First-principles data

compound, symmetry, theory, volume [Å³ per atom]
AsSF, P2_1, rVV10, 19.5